Calculated properties

According to derived from VASP (r²SCAN) and from the RPA on formation and cohesion (on r²SCAN's orbitals), ordered CuI0.75Br0.25 (Cm, No. 8) has a RPA correction to the DFT formation energy of -0.04 eV per atom.